Calculated properties

| Crystal | Space group | Functional | Result |
|---|---|---|---|
| La2NiRh | Amm2 | r2SCAN | N_5d(E_F) of La in states/(eV·La atom) 0.66; N_4f(E_F) of La in states/(eV·La atom) 0.064; N_3d(E_F) of Ni in states/(eV·Ni atom) 0.21; N_4d(E_F) of Rh in states/(eV·Rh atom) 0.19 |
| PdAgZn2 | P4/mmm | r2SCAN | N_4d(E_F) of Pd in states/(eV·Pd atom) 0.22; N_4d(E_F) of Ag in states/(eV·Ag atom) 0.041; N_3d(E_F) of Zn in states/(eV·Zn atom) 0.006 |
| rhombohedral Sr2Pd6GaAs | R-3m | r2SCAN | N_4d(E_F) of Sr in states/(eV·Sr atom) 0.048; N_4d(E_F) of Pd in states/(eV·Pd atom) 0.11; N_4s(E_F) of Ga in states/(eV·Ga atom) 0.002; N_4p(E_F) of Ga in states/(eV·Ga atom) 0.043; N_4s(E_F) of As in states/(eV·As atom) 0.001; N_4p(E_F) of As in states/(eV·As atom) 0.18 |
| triclinic Ag4Al3 | P-1 | r2SCAN | N_4d(E_F) of Ag in states/(eV·Ag atom) 0.044; N_3p(E_F) of Al in states/(eV·Al atom) 0.27 |
| orthorhombic Ni3InAs | Pbcm | r2SCAN | N_3d(E_F) of Ni in states/(eV·Ni atom) 0.55; N_5s(E_F) of In in states/(eV·In atom) 0.048; N_5p(E_F) of In in states/(eV·In atom) 0.26; N_4s(E_F) of As in states/(eV·As atom) 0.047; N_4p(E_F) of As in states/(eV·As atom) 0.31 |
| orthorhombic BaAcMnS4 | Cmcm | r2SCAN | N_5d(E_F) of Ba in states/(eV·Ba atom) 0.023; N_3d(E_F) of Mn in states/(eV·Mn atom) 0.27; N_6d(E_F) of Ac in states/(eV·Ac atom) 0.018; N_5f(E_F) of Ac in states/(eV·Ac atom) 0.009; N_3p(E_F) of S in states/(eV·S atom) 0.14 |
| orthorhombic Pd3In | Pmmn | r2SCAN | N_4d(E_F) of Pd in states/(eV·Pd atom) 0.26; N_5s(E_F) of In in states/(eV·In atom) 0.072; N_5p(E_F) of In in states/(eV·In atom) 0.30 |
| orthorhombic SrPtIn3 | Pnma | r2SCAN | N_4d(E_F) of Sr in states/(eV·Sr atom) 0.31; N_5d(E_F) of Pt in states/(eV·Pt atom) 0.17; N_5s(E_F) of In in states/(eV·In atom) 0.041; N_5p(E_F) of In in states/(eV·In atom) 0.28 |